AuGe2Zr2 (P4/mbm), (100) surface plane, 13.6 Å film | HSE06 | calculated E_gap 0.0 eV
Ag2InMg8 (Imm2), (010) surface plane, 14.2 Å film | v2-sregTM | electron work function 3.7 eV
ZrNbNO3 (P21), neutral N vacancy, 24-atom cell | r2SCAN | total magnetic moment per cell 1 μB | largest atomic spin magnetic moment 0.385 μB
Ge5NiRu4 (C2/m) | HSE12 | calculated E_gap 0.0 eV
FeH3Na (P63/mmc) | TASK | D(E) averaged from about 0.2 eV below to about 0.2 eV above E_F 0.263 states/eV per atom | DOS spin polarization near E_F -63.45 % | largest atomic spin magnetic moment 2.364 μB
ordered K0.5Na0.5CuTe (P-3m1), substitutional bismuth on the tellurium site (BiTe), 1 in 8 | HSE06 (remark: doubtful: it includes the strain energy of another functional's geometry) | ΔE_sub 2.1 eV
ordered TiPtS0.5Se3.5 (P3m1), substitutional antimony on the selenium site (SbSe) (site 6 of 7), 1 in 21 | rVV10 | ΔE_sub 1.6 eV
HfO8SiTi2 (Cmm2) | HISS | calculated largest energy gap near the Fermi level 4.191 eV | calculated HOMO-LUMO energy gap ΔE_HL 4.191 eV
Br2NbS2, substitutional iodine on the bromine site (IBr) in a sheet, 1 in 12 | PBEsol | E_vac − E_CBM 4.0 eV
B2Cr (P63/mmc), neutral boron vacancy (VB) (site 2 of 3), 48-atom cell | r2SCAN | average outward displacement of the defect's nearest neighbors -0.098 Å | largest displacement of a host atom 0.098 Å
NiRuW2 (P4/mmm), substitutional copper on the nickel site (CuNi), 1 in 8 | r2SCAN (remark: doubtful: the average over energy may be far from the value at the Fermi level itself, and can even change the other way) | D(E) averaged from about 0.4 eV below to about 0.4 eV above E_F 0.552 states/eV per atom
NbPd8 (I4/mmm), (100) surface plane, 8.2 Å film | r²SCAN+D3(BJ)-ATM | electron work function 4.7 eV
Al2PdTi3 (Cmmm), (100) surface plane, 5.7 Å film | r2SCAN | mean nearest-neighbor separation 2.681 Å | geometric slab thickness excluding atomic radii 3.914 Å | minimum interatomic distance 2.590 Å
BTi (Pnma), substitutional bromine on the boron site (BrB), 1 in 16 | r²SCAN+SOC | D(E) averaged from about 0.4 eV below to about 0.4 eV above E_F 0.457 states/eV per atom
rock-salt SnSe (Fm-3m), Nb substituting for Sn, 12.5% Nb | LAK | total magnetic moment per cell 2.969 μB | largest atomic spin magnetic moment 2.091 μB
Cu2Rb2S4Ti (P42/mcm), substitutional antimony on the titanium site (SbTi), 1 in 4 | r²SCAN+rVV10 (remark: doubtful) | total magnetic moment per cell 0.333 μB | largest atomic spin magnetic moment 0.092 μB